DFT results

[PET-OMAD-S+D3(BJ) (machine-learned potential)] Ga5P2As2Sb (space group I-4m2, no. 119): volume = 22.0 Å³/atom